{"formula": "ordered Al0.5Ga0.5Te", "case": "2D slab", "xc": "LDA", "remark": "doubtful: it includes the strain energy of another functional's geometry", "alloy formation energy referenced to the corresponding AlTe and GaTe sheets [meV per atom]": -16.23}